Simulation summary

Within r²SCAN, platinum germanide (PtGe₂) in Fm3̄m, no. 225 is found to have a solar absorptance α_s (flat surface) of 39 %, a −ε′/ε″ (800 nm) of 0.19, a R at 800 nm of 59 %, a light transmittance τ_v of a layer of thickness 10 nm under daylight illumination of 20 %, a variation of reflectance R with polarisation at 800 nm of 0 points and an intermediate principal plasma energy normalized to the largest of 1.

Within r²SCAN, Pd2ZnAl in Fm-3m is found to have a solar absorptance α_s (flat surface) of 23 %, a −ε′/ε″ (633 nm) of 2.84, a R at 633 nm of 82 %, a light transmittance τ_v of a layer of thickness 10 nm under daylight illumination of 61 %, a variation of reflectance R with polarisation at 633 nm of 0 points and an intermediate principal plasma energy normalized to the largest of 1.

Within r²SCAN, MgTi5N6 in C2/m is found to have a solar absorptance α_s (flat surface) of 38 %, a light transmittance τ_v of a layer of thickness 200 nm under daylight illumination of 0.0 % and an intermediate principal plasma energy normalized to the largest of 0.84.

SrNiCd₂ intermetallic in Cmcm, no. 63 was studied in r²SCAN, where its solar absorptance α_s (flat surface) equals 36 %, its −ε′/ε″ (532 nm) equals 0.48, its R at 532 nm equals 59 %, its light transmittance τ_v of a layer of thickness 10 nm under daylight illumination equals 34 % and its variation of reflectance R with polarisation at 532 nm equals 16 points.

Within r²SCAN, WCoP2 in P63/mmc is found to have a solar absorptance α_s (flat surface) of 50 %, a −ε′/ε″ (633 nm) of 0.00 and a R at 633 nm of 49 %.

Within r²SCAN+rVV10, NbTi₂B₄Cl₂ in P3̄m1, no. 164 is found to have a solar absorptance α_s (flat surface) of 50 %, a −ε′/ε″ (633 nm) of 0.00, a R at 633 nm of 39 % and a variation of reflectance R with polarisation at 633 nm of 13 points.

Li₂CaMg₂Cd₅ intermetallic in P4/mmm, no. 123 was studied in r²SCAN, where its solar absorptance α_s (flat surface) equals 19 %, its −ε′/ε″ (300 nm) equals 2.01, its R at 300 nm equals 73 %, its light transmittance τ_v of a layer of thickness 10 nm under daylight illumination equals 29 %, its variation of reflectance R with polarisation at 300 nm equals 4 points and its intermediate principal plasma energy normalized to the largest equals 1.

lutetium cobalt boride (LuCo₂B₂) in I4/mmm, no. 139 was studied in r²SCAN, where its solar absorptance α_s (flat surface) equals 46 %, its −ε′/ε″ (633 nm) equals 0.00 and its R at 633 nm equals 49 %.